* the aqueous equilibrium [Hf(C2O4)(OH)2(H2O)3] ⇌ [Hf(C2O4)(OH)3(H2O)]⁻ + H2O + H⁺, ligand, in any protonation state: oxalate: ωB97M-V/SMD//B3LYP-D4 with 12 explicit outer waters plus a DLPNO-CCSD(T) correction found without them (remark: the same calculation in ωB97M-V/SMD missed its lab check; the method's mean absolute error on like measurements is 1.9 log units) pK_a at 25 °C 7.0
* surface reaction CHCHC_ads → CHC_ads + CH_ads on Rh(111) with an I precoverage of 4.0 × 10¹⁴ atoms/cm², periodic surface cell of 1.01 square nanometres: optB88-vdW//rev-vdW-DF2 (remark: the same calculation in rev-vdW-DF2 missed its lab check on clean surfaces' barriers) barrier height from the adsorbed reactant to the transition state 1.25 eV, activation energy of the reverse reaction from the separately adsorbed products 0.91 eV, ΔE_a,app (covered − clean), with gas-phase reference states 0.65 eV